bare RuAl (110) substrate, surface Ru atom (bonded to 6 Al and 4 Ru, and to N of the adsorbate; 0.1 Å above the adsorbate-free surface's top heavy atom) beside intact adsorbed EtNH2, at a coverage of 1.00/nm²; RPBE ΔSCF on r2SCAN+rVV10 geometries (remark: its lab check passed, but had no case like this); XPS chemical shift of Ru 3d5/2 from the substrate component: 0.18 eV
Pt(111) with one fcc-bound O atom per four top-layer Pt atoms (2×2 periodicity), Ru atom (in C9H9O3Ru; bonded to 7 C, and to Pt of the surface) of the adsorbed product of the step Ru(dmbd)(CO)3 → C9H9O3Ru* + H* (Ru(dmbd)(CO)3 dissociates at a C-H bond of one of the diene's methyls; dmbd = 2,3-dimethylbutadiene), at a coverage of 0.94/nm²; r2SCAN ΔSCF on r2SCAN+rVV10 geometries (remark: not checked against measurements; the program warned about the relaxation's electronic state; the product may have lower forms; less sure for a transition metal in a compound); core-level Ru 3d5/2 binding-energy shift (relative to Ru bonded to 7 C in gaseous Ru(dmbd)(CO)3, after adding the adsorbate-free surface's work function): -1.02 eV; initial-state part of the Ru 3d5/2 shift (relative to Ru bonded to 7 C in gaseous Ru(dmbd)(CO)3, after adding the adsorbate-free surface's work function): 1.29 eV; final-state (screening) part of the Ru 3d5/2 shift (relative to Ru bonded to 7 C in gaseous Ru(dmbd)(CO)3, after adding the adsorbate-free surface's work function): -2.31 eV
Si0.5Ge0.5(100)-(2×1), with one Cl on each dimer atom, Ru atom (bonded to 4 O) of intact adsorbed RuO4, coverage 0.82 per nm²; PBEsol ΔSCF on r2SCAN+rVV10 geometries (remark: not checked against measurements; one random arrangement of the alloy; at best metastable, as a reacted form is lower; a bond of the surface opens; less sure, as electrons probably drifted into a level that the hole pulls down; less sure for a transition metal in a compound); Ru 3d5/2 XPS peak shift in binding energy, referenced to Ru with 4 bonded O neighbours in RuO$_{4}$ vapour: -5.75 eV
amorphous Al$_{2}$O$_{3}$ with 7.2 OH groups/nm², Ru atom (in a molecule with no bond to the surface; bonded to 10 C) of intact adsorbed (benzene)(1,3-cyclohexadiene)ruthenium, at a coverage of 0.90/nm²; HSE06 ΔSCF on r2SCAN+rVV10 geometries (remark: not checked against measurements; one small patch, and a learned potential made the glass; the surface is metastable, as it has a lower form; less sure for a transition metal in a compound); core-level Ru 3d5/2 binding-energy shift (relative to Ru bonded to 10 C in gaseous Ru(C6H6)(chd)): -0.52 eV
chlorinated rutile TiO2(110), with 2.6 terminal Cl and 2.6 bridging Cl per nm², Ru atom (bonded to 4 O) of intact adsorbed RuO4, coverage 0.87 per nm²; r2SCAN ΔSCF on r2SCAN+rVV10 geometries (remark: not checked against measurements; less sure, as electrons probably drifted into a level that the hole pulls down; less sure for a transition metal in a compound); Ru 3d5/2 XPS peak shift in binding energy, referenced to Ru with 4 bonded O neighbours in RuO$_{4}$ vapour: -2.16 eV; core-hole screening part of the Ru 3d5/2 CLS relative to Ru coordinated to 4 O in an isolated RuO$_{4}$ molecule: -3.28 eV